Simulation summary

the aqueous cleavage of the Ge-O bond of GeCl(OH)2-OGeH3 (a cluster model of GeO2) by H3PO4, 3 further explicit waters, etchant at 1 mol/L, associative path
functional: ωB97M-V/C-PCM//B3LYP-D4
remark: this method missed its lab check; rough, as its top isn't a saddle
ΔG‡ at 25 °C (maximum rise in G from the reactants or any prior minimum): 58.0 kJ mol⁻¹
log10 of the pseudo-first-order Eyring rate constant per bond in s⁻¹ at 25 °C and 1 mol/L etchant: 2.6

the aqueous cleavage of the Ge-H bond of Ge(GeH3)3-H (a cluster model of germanium) by water, 3 further explicit waters, in pure water, direct path with no adduct
functional: LC-ωPBE-D3(BJ)/SMD//B3LYP-D4
remark: this method missed its lab check; ωB97M-V's barriers for Ge and SiGe are far above those from measured etch rates
ΔG‡ at 25 °C (maximum rise in G from the reactants or any prior minimum): 199.7 kJ mol⁻¹
log10(k_Eyring/s⁻¹) per bond at 25 °C in pure water: -22.2

the aqueous cleavage of the Ti-O bond of Ti(OH)2F-OTi(OH)3 (a cluster model of TiO2) by H2O2 (keeping its O-O bond), 3 further explicit waters, etchant at 1 mol/L, a path on which the metal first binds the new group
functional: r²SCAN-D4/SMD//B3LYP-D4
remark: this method missed its lab check; the metal has fewer neighbors than in many solids, so may react far more easily than its film; the metal may hold too few waters; ωB97M-V's barriers on metals are below measured ones; forms with a further bridge, which can be much lower, were left out
ΔG‡ at 25 °C (maximum rise in G from the reactants or any prior minimum): 40.6 kJ mol⁻¹
log10 of the pseudo-first-order Eyring rate constant per bond in s⁻¹ at 25 °C and 1 mol/L etchant: 5.7

aqueous cleavage of the B-N bond of B(OH)2-NHB(NH2)2 (a cluster model of boron nitride) by HF, extra explicit waters: 3, etchant: 1 M, mechanism: associative, path: alternative to the lowest found
functional: ωB97M-V/SMD//B3LYP-D4
remark: this method missed its lab check
ΔG‡ at 25 °C (maximum rise in G from the reactants or any prior minimum): 62.9 kJ mol⁻¹

the aqueous oxidation of the Si-Si bond of SiH(GeH3)(SiH3)-SiH3 (a cluster model of SiGe) by HO2⁻, 3 further explicit waters, etchant at 1 mol/L, multistep oxidation
functional: PBE0-D3(BJ)/SMD//B3LYP-D4
remark: this method missed its lab check
ΔG‡ at 25 °C (maximum rise in G from the reactants or any prior minimum): 43.5 kJ mol⁻¹
log10 of the pseudo-first-order Eyring rate constant per bond in s⁻¹ at 25 °C and 1 mol/L etchant: 5.2

wet-etch step in which aqueous F⁻ breaks the Ge-Si bond of the SiGe cluster model GeH2(OH)-SiH3, explicit solvation by 3 further H2O, 1 mol dm⁻³ etchant, by an associative mechanism
functional: LC-ωPBE-D3(BJ)/SMD//B3LYP-D4
remark: this method missed its lab check; ωB97M-V's barriers for Ge and SiGe are far above those from measured etch rates
ΔG‡ at 25 °C (maximum rise in G from the reactants or any prior minimum): 155.1 kJ mol⁻¹
log10 of the pseudo-first-order Eyring rate constant per bond in s⁻¹ at 25 °C and 1 mol/L etchant: -14.4

breaking of the Si-N bond by OH⁻(aq) in SiN_x modeled as the cluster Si(NH2)2(OH)-N(SiH3)2, extra explicit waters: 3, etchant: 1 M, mechanism: associative, path: alternative to the lowest found
functional: r²SCAN-D4/SMD//B3LYP-D4
remark: this method missed its lab check; ωB97M-V's Si-N barriers are far below those from measured etch rates
ΔG‡ at 25 °C (maximum rise in G from the reactants or any prior minimum): 60.3 kJ mol⁻¹

the aqueous cleavage of the Si-O bond of Si(OH)3-OB(OH)3⁻ (a cluster model of borosilicate glass) by HF2⁻, 3 further explicit waters, etchant at 1 mol/L, an alternative to the lowest path found, associative path
functional: r²SCAN-D4/SMD//B3LYP-D4
remark: this method missed its lab check; continuum solvation is poor at so high a charge
ΔG‡ at 25 °C (maximum rise in G from the reactants or any prior minimum): 61.5 kJ mol⁻¹

silicon–chlorine bond scission in SiCl3-Cl on reaction with HF2⁻ under aqueous conditions, extra explicit waters: 3, etchant: 1 M, mechanism: associative, path: alternative to the lowest found
functional: ωB97M-V/C-PCM//B3LYP-D4
remark: this method missed its lab check
ΔG‡ at 25 °C (maximum rise in G from the reactants or any prior minimum): 48.4 kJ mol⁻¹

Si–N bond scission by aqueous HF/HCl in the SiN_x model cluster Si(NHSiH3)2F-NHSiH3, 3 extra explicit H2O, [preassociated etchant] = 1 M, associative alternative to the lowest-energy path found
functional: PBE0-D3(BJ)/SMD//B3LYP-D4
remark: this method missed its lab check; ωB97M-V's Si-N barriers are far below those from measured etch rates
ΔG‡ at 25 °C (maximum rise in G from the reactants or any prior minimum): 42.6 kJ mol⁻¹

the aqueous cleavage of the Ge-Si bond of Ge(SiH3)(OH)2-SiH3 (a cluster model of SiGe) by NH3, 3 further explicit waters, etchant at 1 mol/L, an alternative to the lowest path found, associative path
functional: PBE0-D3(BJ)/SMD//B3LYP-D4
remark: this method missed its lab check; ωB97M-V's barriers for Ge and SiGe are far above those from measured etch rates
ΔG‡ at 25 °C (maximum rise in G from the reactants or any prior minimum): 137.1 kJ mol⁻¹

aqueous cleavage of the Si-H bond of SiH-H on an edge of a ten-atom cage cut from silicon and capped with H, as on a (100) face (a cluster model of silicon) by OH⁻, explicit solvation by 3 further H2O, 1 mol dm⁻³ etchant, by an associative mechanism
functional: ωB97M-V/C-PCM//B3LYP-D4
remark: this method missed its lab check
ΔG‡ at 25 °C (maximum rise in G from the reactants or any prior minimum): 67.5 kJ mol⁻¹
log10 of the pseudo-first-order Eyring rate constant per bond in s⁻¹ at 25 °C and 1 mol/L etchant: 1.0

Ge-Ge bond cleavage in GeH(GeH3)2-GeH3 (a cluster model of germanium) by HF2⁻ in aqueous solution, with 3 extra water molecules treated explicitly, 1 mol L⁻¹ etchant, direct pathway involving no adduct
functional: r²SCAN-D4/SMD//B3LYP-D4
remark: this method missed its lab check; ωB97M-V's barriers for Ge and SiGe are far above those from measured etch rates
ΔG‡ at 25 °C (maximum rise in G from the reactants or any prior minimum): 157.0 kJ mol⁻¹
log10 of the pseudo-first-order Eyring rate constant per bond in s⁻¹ at 25 °C and 1 mol/L etchant: -14.7

water-induced Ga–As bond scission in aqueous GaCl2(H2O)-AsH2 (a molecular model of GaAs), +3 explicit H2O, pure H2O, hydrolysis
functional: PBE0-D3(BJ)/SMD//B3LYP-D4
remark: this method missed its lab check; the metal has fewer neighbors than in many solids, so may react far more easily than its film; the metal may hold too few waters; ωB97M-V's barriers on metals are below measured ones
ΔG‡ at 25 °C (maximum rise in G from the reactants or any prior minimum): 60.6 kJ mol⁻¹
log10(k_Eyring/s⁻¹) per bond at 25 °C in pure water: 2.2

attack of water that breaks the Ge–Ge bond of the SiGe cluster model Ge(SiH3)2(OH)-GeH3 in the aqueous phase, associative pathway in pure water, 3 extra explicit H2O
functional: ωB97M-V/C-PCM//B3LYP-D4
remark: this method missed its lab check; ωB97M-V's barriers for Ge and SiGe are far above those from measured etch rates
ΔG‡ at 25 °C (maximum rise in G from the reactants or any prior minimum): 152.9 kJ mol⁻¹
log10(k_Eyring/s⁻¹) per bond at 25 °C in pure water: -14.0

aqueous cleavage of the Ge-S bond of Ge(OH)3-SGeH3 (a cluster model of sulfur-passivated germanium) by H3PO4, associative pathway, second alternative to the lowest one located, 3 additional explicit waters, etchant concentration 1 mol/L
functional: PBE0-D3(BJ)/SMD//B3LYP-D4
remark: this method missed its lab check
ΔG‡ at 25 °C (maximum rise in G from the reactants or any prior minimum): 93.2 kJ mol⁻¹

wet-etch step in which aqueous F⁻ breaks the Si-O bond of the SiO2 cluster model Si(OSiH3)F2-OSiH3, explicit solvation by 3 further H2O, 1 mol dm⁻³ etchant, by an associative mechanism
functional: r²SCAN-D4/SMD//B3LYP-D4
remark: this method missed its lab check
ΔG‡ at 25 °C (maximum rise in G from the reactants or any prior minimum): 41.0 kJ mol⁻¹
log10 of the pseudo-first-order Eyring rate constant per bond in s⁻¹ at 25 °C and 1 mol/L etchant: 5.6

OH⁻-induced Si–Si cleavage of SiH(OH)2-SiH3 in water (cluster model for Si), explicit solvation by 3 further H2O, 1 mol dm⁻³ etchant, by an associative mechanism
functional: LC-ωPBE-D3(BJ)/SMD//B3LYP-D4
remark: this method missed its lab check
ΔG‡ at 25 °C (maximum rise in G from the reactants or any prior minimum): 39.9 kJ mol⁻¹
log10 of the pseudo-first-order Eyring rate constant per bond in s⁻¹ at 25 °C and 1 mol/L etchant: 5.8

aqueous cleavage of the Si-O bond of Si(OSi(OH)3)(OH)2-OSi(OH)3 (a cluster model of SiO2) by HF with H3O⁺, 1 M pre-complexed etchant, +3 explicit H2O, associative route
functional: PBE0-D3(BJ)/SMD//B3LYP-D4
remark: this method missed its lab check
ΔG‡ at 25 °C (maximum rise in G from the reactants or any prior minimum): 54.0 kJ mol⁻¹
log₁₀(k_TST/s⁻¹) per bond (25 °C, [preassociated etchant] = 1 M): 3.3

the aqueous cleavage of the In-O bond of In(OH)F(H2O)-OIn(OH)2(H2O) (a cluster model of In2O3) by H3PO4, 3 further explicit waters, etchant at 1 mol/L, an alternative to the lowest path found, a path on which the metal first binds the new group
functional: PBE0-D3(BJ)/SMD//B3LYP-D4
remark: this method missed its lab check; the metal has fewer neighbors than in many solids, so may react far more easily than its film; the metal may hold too few waters; ωB97M-V's barriers on metals are below measured ones; forms with a further bridge, which can be much lower, were left out
ΔG‡ at 25 °C (maximum rise in G from the reactants or any prior minimum): 46.6 kJ mol⁻¹

Al–O bond cleavage in Al(OH)F(H2O)-OAl(OH)2(H2O) (a cluster model of Al2O3) by HF together with H3O⁺ in aqueous solution, 3 more waters included explicitly, 1 mol dm⁻³ etchant with its components already associated, metal first takes up the new ligand
functional: PBE0-D3(BJ)/SMD//B3LYP-D4
remark: this method missed its lab check; the metal has fewer neighbors than in many solids, so may react far more easily than its film; the metal may hold too few waters; ωB97M-V's barriers on metals are below measured ones; forms with a further bridge, which can be much lower, were left out
ΔG‡ at 25 °C (maximum rise in G from the reactants or any prior minimum): 47.8 kJ mol⁻¹
log₁₀(k_TST/s⁻¹) per bond (25 °C, [preassociated etchant] = 1 M): 4.4

aqueous cleavage of the Si-O bond of Si-OH at a corner of the cage Si4O6, whose other corners bear H (a cluster model of SiO2) by HF with H3O⁺, 1 M pre-complexed etchant, +3 explicit H2O, associative route
functional: LC-ωPBE-D3(BJ)/SMD//B3LYP-D4
remark: this method missed its lab check
ΔG‡ at 25 °C (maximum rise in G from the reactants or any prior minimum): 52.2 kJ mol⁻¹
log₁₀(k_TST/s⁻¹) per bond (25 °C, [preassociated etchant] = 1 M): 3.6

the aqueous cleavage of the Si-H bond of Si(GeH3)2(SiH3)-H (a cluster model of SiGe) by OH⁻, 3 further explicit waters, etchant at 1 mol/L, an alternative to the lowest path found, associative path
functional: LC-ωPBE-D3(BJ)/SMD//B3LYP-D4
remark: this method missed its lab check
ΔG‡ at 25 °C (maximum rise in G from the reactants or any prior minimum): 91.8 kJ mol⁻¹

aqueous cleavage of the Si-C bond of Si(OH)3-CH=CH2 (a cluster model of a low-k film, as made or after a plasma) by HF, explicit solvation by 3 further H2O, 1 mol dm⁻³ etchant, by an associative mechanism
functional: ωB97M-V/C-PCM//B3LYP-D4
remark: this method missed its lab check
ΔG‡ at 25 °C (maximum rise in G from the reactants or any prior minimum): 143.1 kJ mol⁻¹
log10 of the pseudo-first-order Eyring rate constant per bond in s⁻¹ at 25 °C and 1 mol/L etchant: -12.3